Relaxed structures from a DFT study of these cases:
- an N vacancy with added F near the interface of Al2SiO5 on GaN(0001)
- an N vacancy near the interface of Al2SiO5 on GaN(0001)

They can include metastable forms and reference structures, such as a clean host or a free molecule. Learned potentials proposed many of the starting structures, and made any amorphous part.

A periodic cell (Al30FGa75H4N74O76Si15), relaxed in r2SCAN:
275
Lattice="11.4785 0 0 -0.4415 11.47 0 0.5053 -0.5656 23.5528" pbc="T T T"
N 3.581 0.938 0.023
N 7.228 8.621 0.044
N 0.989 10.152 0.033
N 0.46 1.676 0.053
N 2.688 3.979 0.08
N 8.065 5.569 0.073
N 10.275 7.862 0.062
N 9.373 10.885 0.075
Ga 8.451 0.739 0.501
Ga 5.376 1.51 0.494
Ga 7.562 3.749 0.544
Ga 3.63 7.55 0.542
Ga 10.677 3.019 0.639
Ga 4.501 4.533 0.577
Ga 1.408 5.313 0.622
Ga 9.867 6.02 0.607
Ga 6.687 6.841 0.625
Ga 5.839 9.847 0.569
Ga 2.81 10.569 0.59
Ga 2.236 2.206 0.681
Ga 0.578 8.349 0.656
Ga 8.928 9.095 0.723
Ga -0.339 11.391 0.713
N 8.46 0.702 2.482
N 5.387 1.462 2.473
N 7.586 3.757 2.51
N 4.504 4.518 2.544
N 3.608 7.582 2.537
N 5.835 9.897 2.534
N 2.281 2.209 2.604
N 10.676 2.997 2.581
N 1.415 5.318 2.57
N 9.815 6.058 2.564
N 6.713 6.828 2.581
N 0.554 8.354 2.588
N 8.937 9.115 2.639
N 2.749 10.634 2.55
N -0.355 11.388 2.628
Ga 6.702 0.205 3.175
Ga 3.635 0.941 3.19
Ga 0.512 1.714 3.232
Ga 8.897 2.484 3.167
Ga 5.821 3.243 3.159
Ga 2.741 4.021 3.174
Ga 11.132 4.784 3.202
Ga 8.035 5.542 3.177
Ga 4.936 6.307 3.172
Ga 1.875 7.083 3.231
Ga 10.267 7.834 3.23
Ga 7.145 8.611 3.207
Ga 4.067 9.362 3.189
Ga 1.001 10.135 3.243
Ga 9.342 10.913 3.224
N 6.701 0.201 5.14
N 3.615 0.955 5.142
N 8.905 2.479 5.122
N 5.819 3.243 5.117
N 2.733 4.024 5.122
N 11.131 4.777 5.145
N 8.036 5.54 5.136
N 4.936 6.315 5.131
N 0.51 1.707 5.169
N 1.859 7.089 5.176
N 10.263 7.85 5.179
N 7.145 8.614 5.159
N 4.055 9.381 5.157
N 0.992 10.146 5.194
N 9.355 10.906 5.171
Ga 11.567 -0.075 5.827
Ga 8.469 0.706 5.789
Ga 5.362 1.472 5.792
Ga 2.285 2.242 5.761
Ga 10.67 2.994 5.769
Ga 7.581 3.751 5.76
Ga 4.498 4.527 5.755
Ga 1.419 5.295 5.776
Ga 9.809 6.053 5.766
Ga 6.699 6.818 5.763
Ga 3.632 7.593 5.8
Ga 0.552 8.368 5.833
Ga 8.914 9.116 5.793
Ga 5.816 9.883 5.798
Ga 2.752 10.665 5.857
N 8.482 0.695 7.74
N 5.339 1.474 7.744
N 2.236 2.278 7.682
N 10.665 2.997 7.716
N 7.581 3.744 7.716
N 4.493 4.523 7.706
N 1.413 5.312 7.719
N 9.821 6.054 7.708
N 6.699 6.814 7.715
N 3.636 7.59 7.749
N 8.918 9.106 7.748
N 11.566 -0.092 7.797
N 0.566 8.389 7.793
N 5.811 9.879 7.757
N 2.756 10.69 7.841
Ga 6.689 0.214 8.333
Ga 11.141 4.772 8.338
Ga 8.043 5.543 8.293
Ga 10.266 7.838 8.348
Ga 0.499 1.72 8.353
Ga 8.918 2.484 8.362
Ga 5.801 3.25 8.353
Ga 2.728 4.038 8.352
Ga 4.938 6.288 8.377
Ga 1.879 7.074 8.386
Ga 7.144 8.594 8.366
Ga 4.052 9.36 8.45
Ga 9.345 10.878 8.417
Ga 3.545 1.066 8.538
Ga 1.014 10.166 8.495
N 8.075 5.542 10.22
N 6.746 0.198 10.259
N 0.5 1.681 10.317
N 8.952 2.487 10.326
N 5.815 3.238 10.312
N 2.731 4.022 10.317
N 11.162 4.75 10.291
N 4.965 6.205 10.331
N 1.889 7.039 10.323
N 10.29 7.801 10.286
N 7.148 8.564 10.315
N 4.101 9.212 10.41
N 9.338 10.843 10.402
N 1.021 10.143 10.547
Ga 2.385 2.119 10.663
Ga 7.612 3.797 10.847
Ga 9.83 6.025 10.843
Ga 6.722 6.764 10.877
Ga 0.546 8.276 10.938
Ga 5.854 9.867 10.93
Ga 11.518 -0.064 11.043
Ga 8.488 0.706 10.96
Ga 5.587 1.467 11.027
Ga 10.72 2.997 10.956
Ga 4.479 4.471 11.027
Ga 1.427 5.273 10.958
Ga 8.916 9.012 11.008
Ga 3.662 7.408 11.094
Ga 2.783 10.157 11.407
F 4.042 0.398 11.487
H 9.043 8.658 12.489
O 2.284 2.058 12.587
O 5.986 10.443 12.618
O 7.639 3.854 12.694
O 9.81 5.698 12.696
O 6.84 6.396 12.662
O 0.933 8.18 12.749
O 8.421 1.099 12.836
O 5.589 1.89 12.842
O 11.134 0.358 12.892
O 11.119 3.147 12.862
O 4.151 4.108 12.886
O 1.174 5.44 12.859
O 3.58 6.932 12.863
O 3.321 9.806 13.116
Al 0.697 1.78 13.427
Al 7.225 2.304 13.446
Al 3.893 2.158 13.521
Al 11.132 4.816 13.49
Al 8.212 5.455 13.5
Al 2.161 6.612 13.795
Al 9.56 0.173 13.886
O 8.14 10.1 14.004
Si 6.445 10.092 14.092
Si 0.529 8.793 14.192
Al 6.315 7.01 14.261
O 3.554 0.699 14.396
Si 4.257 4.698 14.419
Si 2.878 10.606 14.428
O 10.472 8.805 14.507
O 1.27 10.2 14.491
O 8.094 7.017 14.623
O 5.94 8.638 14.555
O 5.541 5.542 14.818
O 8.792 4.479 14.855
Al 8.798 8.618 14.85
O 0.906 1.747 15.104
O 7.229 2.367 15.121
O 4.045 3.164 15.086
O 2.946 5.465 15.1
O 1.177 7.523 15.074
O 6.476 -0.311 15.199
O 11.208 5.247 15.27
O 9.829 0.722 15.478
O 3.536 10.237 15.928
Si 9.777 4.757 16.03
Al 0.096 6.765 16.427
O 8.573 9.231 16.415
Al 1.053 0.838 16.509
Si 6.7 2.434 16.586
Al 5.599 -0.365 16.679
O 5.312 1.54 16.823
Al 3.63 2.444 16.757
O 10.115 3.369 16.856
O 0.752 10.612 16.922
Al 9.498 1.351 17.008
O 1.781 3.528 17.005
Al 2.779 5.073 16.967
O 9.693 6.118 16.952
O 2.7 1 17.219
O 6.638 3.897 17.211
O 1.459 6.203 17.421
O 11.154 8.168 17.386
Al 2.638 10.668 17.441
O 7.783 1.594 17.544
Al 0.238 3.249 17.724
O 4.04 3.93 17.712
O 3.882 6.64 17.687
O 6.698 6.798 17.721
Si 8.127 9.707 17.836
O 6.514 10.145 17.782
O 11.319 1.399 17.868
Si 0.375 9.435 17.989
O 9.369 -0.28 18.222
Al 8.422 6.745 18.219
O 2.009 9.078 18.226
O 4.196 10.863 18.261
Si 5.311 6.924 18.519
Al 2.404 7.347 18.453
Al 5.588 4.112 18.58
O 8.435 8.451 18.825
O 11.308 4.121 19.172
Al 5.428 10.088 19.24
O 11.212 10.184 19.233
Al 10.747 0.157 19.251
O 8.81 5.319 19.266
O 4.956 8.327 19.276
Al 7.537 1.738 19.396
O 9.162 2.554 19.446
O 5.379 5.607 19.543
O 6.196 2.833 19.625
Si 9.747 4.102 19.664
O 7.091 0.091 19.977
O 2.058 6.97 20.053
O 10.675 0.913 20.899
O 5.345 10.037 21.096
O 1.739 -0.36 21.289
O 7.658 1.995 21.34
O 1.409 2.577 21.297
O 10.106 3.829 21.293
O 2.319 4.737 21.305
O 9.38 7.309 21.298
O 6.347 7.509 21.342
O 8.038 9.864 21.345
O 4.602 2.623 21.404
O 2.924 9.058 21.356
Al 9.429 2.154 21.539
Si 6.231 2.948 21.512
O 6.688 4.492 21.492
Al 5.662 5.888 21.505
O 0.272 6.035 21.468
Si 2.413 6.365 21.496
O 4.045 6.692 21.498
Al 4.601 8.448 21.535
O 0.228 8.657 21.45
Si 6.754 10.811 21.488
Al 0.451 4.245 21.562
Al 7.924 8.147 21.696
Al 0.825 1.001 21.753
Al 3.042 3.216 21.788
Si 1.514 9.604 21.811
Si 10.866 7.327 21.858
H 4.038 0.37 22.555
H 8.532 5.017 22.605
H 9.877 10.242 22.609
N 7.174 -0.328 23.257
N 9.457 1.945 23.43
N 6.305 2.706 23.412
N 2.307 6.539 23.367
N 11.684 4.183 23.505
N 5.466 5.733 23.526
N 4.622 8.751 23.495

A periodic cell (Al30FGa75H4N74O76Si15), relaxed in r2SCAN:
275
Lattice="11.4785 0 0 -0.4415 11.47 0 0.5053 -0.5656 23.5528" pbc="T T T"
N 3.585 0.938 0.022
N 7.237 8.618 0.035
N 0.996 10.15 0.03
N 0.465 1.678 0.051
N 2.692 3.978 0.077
N 8.072 5.569 0.068
N 10.281 7.861 0.056
N 9.379 10.884 0.065
Ga 8.46 0.74 0.492
Ga 5.382 1.509 0.49
Ga 7.569 3.75 0.538
Ga 3.637 7.547 0.532
Ga 10.68 3.021 0.634
Ga 4.505 4.534 0.569
Ga 1.411 5.312 0.618
Ga 9.873 6.02 0.603
Ga 6.694 6.841 0.62
Ga 0.583 8.346 0.647
Ga 5.848 9.843 0.555
Ga 2.818 10.567 0.582
Ga 2.241 2.207 0.679
Ga 8.935 9.094 0.716
Ga -0.334 11.39 0.701
N 8.472 0.703 2.472
N 5.394 1.459 2.472
N 7.594 3.757 2.503
N 4.509 4.518 2.535
N 3.614 7.574 2.527
N 5.848 9.89 2.519
N 2.756 10.631 2.546
N 2.286 2.21 2.606
N 10.678 3 2.577
N 1.418 5.318 2.567
N 9.82 6.056 2.561
N 6.72 6.823 2.577
N 0.559 8.348 2.579
N 8.945 9.113 2.632
N -0.35 11.389 2.616
Ga 5.829 3.249 3.144
Ga 6.717 0.196 3.153
Ga 3.64 0.939 3.182
Ga 0.509 1.714 3.218
Ga 8.901 2.485 3.166
Ga 2.747 4.027 3.166
Ga 11.136 4.785 3.204
Ga 8.043 5.539 3.178
Ga 4.944 6.303 3.169
Ga 1.881 7.082 3.227
Ga 10.273 7.831 3.227
Ga 7.157 8.605 3.202
Ga 4.081 9.351 3.164
Ga 0.999 10.13 3.22
Ga 9.349 10.91 3.218
N 6.726 0.187 5.113
N 8.907 2.48 5.122
N 5.828 3.252 5.1
N 2.738 4.036 5.117
N 11.136 4.78 5.15
N 8.044 5.535 5.138
N 4.945 6.302 5.13
N 4.078 9.359 5.128
N 3.622 0.951 5.153
N 0.502 1.71 5.156
N 1.867 7.092 5.173
N 10.271 7.845 5.174
N 7.16 8.604 5.154
N 0.983 10.139 5.168
N 9.367 10.903 5.163
Ga 5.416 1.474 5.727
Ga 2.264 2.265 5.712
Ga 11.575 -0.074 5.825
Ga 8.485 0.701 5.787
Ga 10.667 3 5.772
Ga 7.583 3.751 5.772
Ga 4.507 4.52 5.768
Ga 1.421 5.304 5.783
Ga 9.811 6.056 5.777
Ga 6.707 6.811 5.766
Ga 3.645 7.58 5.798
Ga 0.554 8.367 5.834
Ga 8.928 9.114 5.793
Ga 5.833 9.875 5.786
Ga 2.752 10.609 5.782
N 8.497 0.695 7.733
N 5.393 1.464 7.681
N 2.235 2.282 7.657
N 10.667 3.005 7.723
N 7.565 3.733 7.727
N 4.496 4.504 7.725
N 1.417 5.317 7.73
N 9.819 6.061 7.72
N 6.702 6.801 7.715
N 3.65 7.581 7.744
N 8.941 9.109 7.744
N 5.834 9.87 7.738
N 11.582 -0.077 7.793
N 0.578 8.402 7.787
N 2.761 10.629 7.769
Ga 3.592 0.994 8.044
Ga 6.717 0.195 8.346
Ga 8.042 5.531 8.312
Ga 0.495 1.728 8.362
Ga 8.913 2.484 8.369
Ga 5.792 3.222 8.416
Ga 2.728 4.044 8.363
Ga 11.138 4.783 8.352
Ga 4.942 6.279 8.4
Ga 1.89 7.094 8.392
Ga 10.288 7.846 8.371
Ga 7.17 8.579 8.354
Ga 9.36 10.882 8.426
Ga 4.088 9.34 8.458
Ga 1.019 10.178 8.527
F 3.304 1.435 9.884
N 8.064 5.505 10.236
N 6.768 0.174 10.253
N 0.434 1.733 10.334
N 8.911 2.49 10.327
N 2.7 4.107 10.342
N 11.153 4.772 10.306
N 1.909 7.108 10.323
N 10.35 7.825 10.307
N 7.21 8.524 10.296
N 5.739 3.111 10.362
N 4.952 6.207 10.353
N 4.155 9.236 10.401
N 9.354 10.862 10.404
N 1.092 10.245 10.533
Ga 2.064 2.452 10.929
Ga 7.519 3.747 10.855
Ga 9.817 6.056 10.851
Ga 6.724 6.747 10.876
Ga 5.933 9.83 10.884
Ga 8.465 0.706 10.961
Ga 10.625 3.038 10.978
Ga 4.499 4.451 11.047
Ga 1.394 5.393 10.962
Ga 0.635 8.403 10.96
Ga 8.96 9.02 11.005
Ga 11.541 -0.06 11.053
Ga 3.67 7.49 11.125
Ga 5.329 1.141 11.15
Ga 3.16 10.639 11.377
H 9.056 8.69 12.494
O 6.019 10.403 12.587
O 2.227 2.07 12.709
O 7.6 3.836 12.704
O 9.791 5.695 12.7
O 6.83 6.392 12.666
O 8.395 1.087 12.838
O 0.938 8.158 12.778
O 11.107 0.358 12.913
O 5.539 1.836 12.909
O 11.098 3.155 12.88
O 4.123 4.096 12.91
O 1.163 5.449 12.866
O 3.576 6.951 12.878
O 3.354 9.92 13.092
Al 7.184 2.278 13.445
Al 0.61 1.767 13.52
Al 11.118 4.833 13.5
Al 8.191 5.438 13.498
Al 3.89 2.178 13.593
Al 2.141 6.648 13.791
Al 9.521 0.156 13.889
O 8.12 10.083 14.023
Si 6.426 10.077 14.084
Si 0.527 8.8 14.205
Al 6.306 7.011 14.261
Si 4.236 4.718 14.434
Si 2.874 10.633 14.432
O 3.484 0.741 14.476
O 10.467 8.821 14.512
O 1.276 10.198 14.498
O 8.083 7.012 14.625
O 5.913 8.632 14.564
O 5.53 5.549 14.824
O 8.794 4.477 14.854
Al 8.796 8.608 14.857
O 7.225 2.371 15.123
O 4.037 3.194 15.131
O 2.928 5.485 15.11
O 1.165 7.534 15.1
O 6.444 -0.309 15.172
O 0.834 1.767 15.187
O 11.205 5.249 15.281
O 9.785 0.72 15.473
O 3.532 10.246 15.935
Si 9.77 4.759 16.035
Al 0.093 6.767 16.442
O 8.583 9.205 16.43
Al 1.059 0.834 16.562
Si 6.694 2.437 16.586
Al 5.592 -0.367 16.67
O 5.308 1.541 16.829
Al 3.623 2.447 16.79
O 10.106 3.371 16.862
O 0.753 10.604 16.933
Al 9.491 1.356 17.005
O 1.784 3.528 17.021
Al 2.777 5.075 16.977
O 9.686 6.12 16.956
O 6.633 3.899 17.215
O 2.697 1.001 17.269
O 1.455 6.2 17.436
O 11.152 8.162 17.415
O 7.78 1.599 17.547
Al 2.643 10.664 17.454
Al 11.711 3.251 17.722
O 4.034 3.934 17.743
O 3.882 6.644 17.696
O 6.696 6.802 17.722
Si 8.125 9.704 17.839
O 6.513 10.145 17.769
O 11.307 1.399 17.887
Si 0.375 9.433 18.006
O 9.364 -0.283 18.223
Al 8.419 6.751 18.222
O 2.01 9.078 18.242
O 4.201 10.862 18.265
Si 5.313 6.928 18.524
Al 2.402 7.347 18.46
Al 5.59 4.115 18.588
O 8.421 8.454 18.842
O 11.305 4.122 19.173
Al 5.437 10.093 19.237
O 11.21 10.189 19.244
Al 10.736 0.156 19.256
O 8.806 5.322 19.269
O 4.96 8.33 19.285
Al 7.535 1.736 19.393
O 9.157 2.556 19.456
O 5.387 5.611 19.548
O 6.197 2.832 19.631
Si 9.744 4.106 19.666
O 7.097 0.087 19.969
O 2.062 6.975 20.061
O 10.674 0.913 20.904
O 5.354 10.04 21.096
O 1.743 -0.358 21.29
O 7.655 1.982 21.343
O 1.411 2.577 21.293
O 10.105 3.832 21.295
O 2.326 4.735 21.301
O 9.388 7.312 21.29
O 6.356 7.509 21.34
O 8.047 9.871 21.345
O 4.604 2.616 21.407
O 0.237 8.655 21.448
O 2.934 9.065 21.352
Al 9.428 2.156 21.533
Si 6.233 2.944 21.51
O 6.693 4.486 21.493
Al 5.672 5.888 21.501
O 0.272 6.031 21.463
Si 2.424 6.362 21.497
O 4.054 6.691 21.498
Al 4.609 8.448 21.521
Si 6.761 10.816 21.485
Al 0.453 4.244 21.555
Al 0.825 1.002 21.749
Al 7.933 8.151 21.684
Al 3.045 3.213 21.784
Si 1.522 9.604 21.806
Si 10.873 7.326 21.852
H 4.042 0.373 22.554
H 8.54 5.018 22.601
H 9.882 10.24 22.599
N 7.18 -0.328 23.255
N 9.461 1.947 23.424
N 6.309 2.705 23.412
N 2.313 6.536 23.363
N 11.688 4.183 23.501
N 5.475 5.732 23.521
N 4.629 8.749 23.489

A periodic cell (Al30FGa75H4N74O76Si15, charge +1, net moment 1 μB), relaxed in r2SCAN:
275
Lattice="11.4785 0 0 -0.4415 11.47 0 0.5053 -0.5656 23.5528" pbc="T T T"
N 3.595 0.928 0.029
N 7.245 8.612 0.039
N 1.004 10.141 0.034
N 0.476 1.668 0.056
N 2.702 3.967 0.083
N 8.082 5.56 0.07
N 10.289 7.851 0.058
N 9.389 10.876 0.071
Ga 8.468 0.729 0.493
Ga 5.391 1.5 0.492
Ga 7.579 3.741 0.539
Ga 3.645 7.538 0.532
Ga 10.692 3.009 0.638
Ga 4.514 4.523 0.571
Ga 1.421 5.3 0.62
Ga 9.883 6.01 0.601
Ga 6.704 6.833 0.617
Ga 0.591 8.336 0.647
Ga 5.856 9.836 0.556
Ga 2.826 10.559 0.583
Ga 2.25 2.196 0.683
Ga 8.944 9.086 0.715
Ga -0.324 11.382 0.706
N 8.481 0.694 2.477
N 5.404 1.453 2.48
N 7.606 3.75 2.508
N 4.517 4.509 2.544
N 3.623 7.567 2.531
N 5.855 9.884 2.524
N 2.298 2.2 2.615
N 10.694 2.988 2.586
N 1.431 5.306 2.574
N 9.833 6.047 2.563
N 6.73 6.817 2.578
N 0.569 8.34 2.583
N 8.955 9.106 2.634
N 2.765 10.625 2.554
N -0.339 11.382 2.626
Ga 5.842 3.243 3.141
Ga 6.727 0.189 3.152
Ga 3.651 0.931 3.185
Ga 0.527 1.705 3.229
Ga 8.915 2.476 3.161
Ga 2.756 4.013 3.172
Ga 11.148 4.776 3.201
Ga 8.054 5.535 3.17
Ga 4.954 6.298 3.162
Ga 1.89 7.072 3.224
Ga 10.282 7.823 3.222
Ga 7.165 8.599 3.196
Ga 4.089 9.344 3.162
Ga 1.009 10.12 3.221
Ga 9.359 10.902 3.215
N 6.736 0.183 5.12
N 8.925 2.472 5.123
N 5.843 3.251 5.106
N 2.748 4.015 5.136
N 8.056 5.536 5.134
N 4.954 6.302 5.128
N 4.082 9.356 5.135
N 3.637 0.944 5.169
N 0.53 1.702 5.18
N 11.149 4.769 5.152
N 1.876 7.078 5.176
N 10.278 7.839 5.174
N 7.165 8.602 5.153
N 0.995 10.129 5.177
N 9.377 10.896 5.167
Ga 5.428 1.474 5.722
Ga 2.291 2.245 5.747
Ga 11.583 -0.086 5.821
Ga 8.498 0.696 5.778
Ga 10.685 2.991 5.77
Ga 7.606 3.751 5.751
Ga 4.517 4.523 5.753
Ga 1.432 5.291 5.78
Ga 9.825 6.048 5.765
Ga 6.717 6.81 5.758
Ga 3.651 7.575 5.791
Ga 0.561 8.353 5.824
Ga 8.932 9.106 5.787
Ga 5.838 9.868 5.779
Ga 2.76 10.606 5.785
N 8.507 0.692 7.734
N 5.415 1.482 7.691
N 2.281 2.248 7.738
N 10.694 2.989 7.728
N 7.603 3.744 7.713
N 4.506 4.519 7.715
N 1.433 5.295 7.734
N 9.838 6.05 7.712
N 6.71 6.807 7.714
N 3.65 7.58 7.744
N 8.936 9.102 7.746
N 5.827 9.872 7.741
N 11.584 -0.092 7.796
N 0.578 8.381 7.783
N 2.76 10.63 7.793
Ga 3.638 0.974 8.092
Ga 6.73 0.191 8.313
Ga 11.152 4.771 8.348
Ga 8.059 5.546 8.296
Ga 0.51 1.705 8.366
Ga 8.934 2.481 8.358
Ga 5.83 3.269 8.351
Ga 2.753 4.042 8.37
Ga 4.952 6.291 8.389
Ga 1.892 7.076 8.384
Ga 10.282 7.834 8.356
Ga 7.163 8.586 8.36
Ga 9.361 10.871 8.415
Ga 4.081 9.334 8.45
Ga 1.006 10.15 8.504
F 3.664 1.385 10.104
N 6.719 0.206 10.239
N 8.079 5.549 10.224
N 0.486 1.693 10.34
N 8.934 2.485 10.325
N 5.816 3.26 10.308
N 11.164 4.753 10.305
N 4.955 6.238 10.347
N 1.897 7.076 10.319
N 10.308 7.809 10.295
N 7.157 8.57 10.307
N 2.735 4.073 10.352
N 4.096 9.254 10.405
N 9.329 10.858 10.399
N 1.009 10.167 10.523
Ga 7.606 3.809 10.848
Ga 2.118 2.407 10.933
Ga 9.829 6.042 10.854
Ga 6.726 6.777 10.883
Ga 5.855 9.864 10.92
Ga 8.467 0.701 10.96
Ga 5.557 1.481 10.979
Ga 10.663 3.014 10.977
Ga 1.406 5.354 10.969
Ga 0.572 8.322 10.954
Ga 8.923 9.017 11.006
Ga 11.51 -0.082 11.064
Ga 4.509 4.512 11.07
Ga 3.652 7.473 11.121
Ga 2.867 10.416 11.384
H 9.049 8.678 12.489
O 6.016 10.444 12.6
O 2.239 2.057 12.717
O 7.586 3.824 12.695
O 9.789 5.667 12.697
O 6.828 6.376 12.663
O 8.379 1.083 12.829
O 5.498 1.805 12.796
O 0.936 8.153 12.762
O 11.095 0.346 12.909
O 11.109 3.133 12.875
O 4.153 4.087 12.912
O 1.165 5.428 12.867
O 3.566 6.926 12.867
O 3.365 9.877 13.092
Al 7.162 2.264 13.425
Al 0.611 1.745 13.524
Al 11.119 4.811 13.505
Al 8.19 5.428 13.511
Al 3.882 2.16 13.598
Al 2.148 6.612 13.807
Al 9.507 0.151 13.895
O 8.118 10.076 14.015
Si 6.424 10.077 14.088
Si 0.525 8.782 14.198
Al 6.31 7.004 14.264
Si 4.254 4.698 14.447
Si 2.885 10.604 14.437
O 3.522 0.707 14.455
O 5.907 8.626 14.537
O 10.465 8.816 14.493
O 1.283 10.181 14.478
O 8.087 7.005 14.621
O 5.543 5.537 14.826
O 8.791 4.451 14.854
Al 8.799 8.603 14.859
O 7.116 2.379 15.09
O 4.044 3.17 15.127
O 2.942 5.465 15.112
O 1.159 7.512 15.088
O 6.447 -0.318 15.185
O 0.852 1.733 15.184
O 11.205 5.228 15.278
O 9.763 0.748 15.463
O 3.534 10.22 15.936
Si 9.77 4.739 16.036
Al 0.091 6.747 16.448
O 8.583 9.219 16.421
Al 1.062 0.814 16.572
Si 6.673 2.431 16.586
Al 5.597 -0.376 16.687
O 5.296 1.529 16.848
Al 3.614 2.436 16.809
O 10.116 3.354 16.859
O 9.687 6.105 16.949
O 0.754 10.581 16.92
Al 9.495 1.353 17.015
O 1.798 3.508 17.019
Al 2.786 5.067 16.992
O 6.632 3.894 17.212
O 2.699 0.979 17.27
O 1.458 6.187 17.436
O 11.148 8.149 17.404
O 7.774 1.593 17.525
Al 2.644 10.641 17.458
Al 0.243 3.236 17.724
O 4.041 3.926 17.747
O 3.884 6.631 17.699
O 6.7 6.792 17.721
Si 8.127 9.7 17.839
O 6.514 10.137 17.773
O 11.315 1.385 17.885
Si 0.371 9.417 18.001
O 9.364 -0.282 18.221
Al 8.421 6.738 18.227
O 2.005 9.061 18.242
O 4.2 10.843 18.269
Si 5.317 6.918 18.526
Al 2.405 7.334 18.467
Al 5.599 4.109 18.594
O 8.429 8.446 18.831
O 11.312 4.112 19.167
Al 5.439 10.081 19.244
O 11.207 10.176 19.237
Al 10.737 0.144 19.262
O 8.813 5.307 19.266
O 4.963 8.319 19.287
Al 7.542 1.726 19.387
O 9.166 2.54 19.435
O 6.207 2.825 19.631
O 5.394 5.603 19.552
Si 9.752 4.09 19.662
O 7.098 0.08 19.968
O 2.067 6.959 20.067
O 10.68 0.902 20.907
O 5.36 10.031 21.101
O 1.748 -0.371 21.29
O 7.667 1.974 21.341
O 1.42 2.567 21.297
O 10.113 3.812 21.289
O 2.334 4.724 21.309
O 9.393 7.305 21.291
O 6.363 7.502 21.343
O 8.055 9.865 21.345
O 4.615 2.607 21.411
O 0.245 8.643 21.45
O 2.941 9.051 21.358
Al 9.438 2.14 21.541
Si 6.244 2.935 21.51
O 6.703 4.478 21.496
Al 5.681 5.879 21.503
O 0.271 6.015 21.465
Si 2.435 6.35 21.502
O 4.063 6.681 21.504
Al 4.617 8.439 21.527
Si 6.767 10.809 21.485
Al 0.461 4.231 21.559
Al 7.94 8.145 21.687
Al 0.835 0.991 21.752
Al 3.054 3.202 21.787
Si 1.528 9.593 21.808
Si 10.878 7.314 21.851
H 4.051 0.365 22.56
H 8.549 5.008 22.603
H 9.895 10.232 22.605
N 7.188 -0.336 23.259
N 9.472 1.936 23.432
N 6.321 2.696 23.417
N 2.321 6.525 23.368
N 11.697 4.171 23.506
N 5.484 5.722 23.527
N 4.637 8.74 23.496
